Calculated properties

r²SCAN+rVV10 predicts that Sr11Sb4Te5 in Cc has a ΔH$_f$ of -1.61 eV atom⁻¹.